{"compound": "O vacancy in amorphous Ga–Zn–O with a cation ratio Ga:Zn of 1:5", "system": "150-atom model no. 7, E_F = E_CBM, chemical potential from ½O2", "method": "HSE06", "remark": "a learned potential made the glass; not checked against measurements; corrected for the glass's own relaxation", "lowest formation energy plus long-range migration barrier (charge +2) [eV]": 3.89}
{"compound": "hydrogen interstitial (H_i) in a-In-Ga-Zn-O with In:Ga:Zn = 1:1:4", "system": "156-atom model no. 1, E_F = E_CBM, chemical potential from ½H2", "method": "r2SCAN", "remark": "a learned potential made the glass; the activation energy is too high, to judge by measurements", "lowest formation energy plus long-range migration barrier (charge +1) [eV]": 0.11}
{"compound": "amorphous InGaZnO4 with an O vacancy", "system": "sample average, E_F set to the CBM, μ = ½E(O2)", "method": "HISS", "remark": "a learned potential made the glass; not checked against measurements", "lowest formation energy plus long-range migration barrier (charge +2) [eV]": 4.60}
{"compound": "interstitial H in amorphous Ga-Zn oxide (Ga:Zn = 2:1)", "system": "168-atom sample no. 4, Fermi level at the conduction band minimum, against ½H2", "method": "DD-PBE0", "remark": "a learned potential made the glass; the activation energy is too high, to judge by measurements", "lowest formation energy plus long-range migration barrier (charge +1) [eV]": 1.50}
{"compound": "hydrogen interstitial in a-Ga2O3", "system": "180-atom model no. 4, E_F = E_CBM, chemical potential from ½H2", "method": "HISS", "remark": "a learned potential made the glass; the activation energy is too high, to judge by measurements", "lowest formation energy plus long-range migration barrier (charge +1) [eV]": 1.64}
{"compound": "O vacancy in amorphous In–Zn–O with a cation ratio In:Zn of 1:5", "system": "150-atom model no. 2, E_F = E_CBM, chemical potential from ½O2", "method": "HSE06", "remark": "a learned potential made the glass; not checked against measurements; a lower path may be missing", "lowest formation energy plus long-range migration barrier (charge +2) [eV]": 3.19}
{"compound": "an O vacancy in amorphous In-Ga oxide (In:Ga = 1:1)", "system": "180-atom sample no. 1, Fermi level at the conduction band minimum, against ½O2", "method": "HSE06 (relaxed in HSE06)", "remark": "a learned potential made the glass; not checked against measurements; the highest saddle's energy is only estimated", "lowest formation energy plus long-range migration barrier (charge +2) [eV]": 3.07}
{"compound": "hydrogen interstitial (H_i) in a-In-Ga-Zn-O with In:Ga:Zn = 1:2:1", "system": "171-atom model no. 4, E_F = E_CBM, chemical potential from ½H2", "method": "HSE06 (relaxed in HSE06)", "remark": "a learned potential made the glass; the activation energy is too high, to judge by measurements", "lowest formation energy plus long-range migration barrier (charge +1) [eV]": 0.41}
{"compound": "hydrogen interstitial (H_i) in amorphous In-Ga oxide with In:Ga = 2:1", "system": "180-atom model no. 8, E_F = E_CBM, chemical potential from ½H2", "method": "r2SCAN", "remark": "a learned potential made the glass; the activation energy is too high, to judge by measurements", "lowest formation energy plus long-range migration barrier (charge +1) [eV]": 0.01}
{"compound": "hydrogen interstitial (H_i) in amorphous In-Ga oxide with In:Ga = 1:5", "system": "180-atom model no. 4, E_F = E_CBM, chemical potential from ½H2", "method": "HSE06 (relaxed in HSE06)", "remark": "a learned potential made the glass; the activation energy is too high, to judge by measurements", "lowest formation energy plus long-range migration barrier (charge +1) [eV]": 0.91}
{"compound": "O vacancy in amorphous In–Zn–O with a cation ratio In:Zn of 2:1", "system": "sample average, E_F set to the CBM, μ = ½E(O2)", "method": "HSE06", "remark": "a learned potential made the glass; not checked against measurements", "lowest formation energy plus long-range migration barrier (charge +2) [eV]": 2.37}
{"compound": "hydrogen interstitial (H_i) in a-In-Ga-Zn-O with In:Ga:Zn = 1:1:2", "system": "162-atom model no. 7, E_F = E_CBM, chemical potential from ½H2", "method": "HSE06", "remark": "a learned potential made the glass; the activation energy is too high, to judge by measurements; corrected for the glass's own relaxation", "lowest formation energy plus long-range migration barrier (charge +1) [eV]": 0.35}